{"formula": "orthorhombic Ca4TiSiO8", "sg": "Cmmm, #65", "xc": "LDA", "remark": "doubtful: it includes the strain energy of another functional's geometry", "ΔE_mix vs. I4/mmm Ca2SiO4 and I4/mmm Ca2TiO4 [meV/atom]": -23.19}